DFT results

[revPBE+D3] beta-GaSe [P63/mmc], sheet, 1 layer: electron affinity χ = 3.39 eV [experimental value: GaSe (phase not stated): electron affinity 3.35 eV]
[DFT-r2SCAN] α-GeSe (remark: doubtful: it includes the strain energy of another functional's geometry): E_f = -0.19 eV atom⁻¹ [experimental value: formation enthalpy -50.3 kJ/mol (298.15 K, fluorine combustion calorimetry)]
[DFT-PBEsol] TiSe2O6 [No. 14]: calculated electronic band gap = 2.51 eV
[HSE03] Al3SbP2 [No. 9] (remark: doubtful: it includes the strain energy of another functional's geometry): enthalpy of mixing ΔH_mix from the F-43m end members AlP and AlSb = 40.89 meV per atom
[DFT-PBE] phenacite-type Ge3N4(0001) surface, 7.7 Å thick: electron affinity χ = 4.91 eV
[DFT (LDA)] Au3AgIn [P3m1]: unit cell dimension a = 4.476 Å, unit-cell edge length c = 5.557 Å
[DFT (LDA)] W-Mo compound WMo [No. 65], (0 1 0)-oriented surface, 11.1 Å thick (remark: doubtful: it includes the strain energy of another functional's geometry): surface formation energy = 3.42 J/m²
[DFT-PBE] CoNi3Si8 [Pm-3m], Sb substituting for Si, 1 in 16: D(E) averaged from about 0.4 eV below to about 0.4 eV above E_F = 0.267 states/eV per atom
[DFT (LDA)] Nb3MoCN2 [No. 107], neutral N_C, 35-atom supercell, referenced to the pure elements (remark: doubtful: it includes the strain energy of another functional's geometry): energy of formation = -2.07 eV
[DFT-PBE] yttrium scandium aluminum nitride (YSc2AlN4) [No. 12], (0 1 0)-oriented surface, 4.8 Å thick: electron affinity χ = 2.88 eV
[PET-OMat-S+D3(BJ) (machine-learned potential)] copper cadmium scandium sulfide (CuCd2ScS4) [No. 121]: atomic volume = 22.7 Å3/atom
[DFT-PBE] GaAlNP [P3m1], neutral P interstitial, under +0.8% of biaxial strain in the (0001) plane, 32-atom cell, from the pure elements: energy of formation = 2.52 eV